First-principles data

subsurface interstitial Cl under the Co/Si-terminated CoSi(100) surface, 1.3 Cl atoms/nm², most stable site 2.15 to 4.3 Å deep
functional: rev-vdW-DF2
remark: this method missed its lab check on pure metals; metastable, as a structure with a displaced host atom lies over 1 eV lower
energy relative to Cl on the surface: 9.45 eV

subsurface interstitial Cl under the Si-terminated TaSi2(10-12) surface, 1.0 Cl atoms/nm², most stable site up to 2.15 Å deep
functional: rev-vdW-DF2
remark: this method missed its lab check on pure metals; a host atom moved far off its site; metastable, as a structure with a displaced host atom lies over 1 eV lower; reference state: a host atom moved far off its site
energy relative to Cl on the surface: 6.66 eV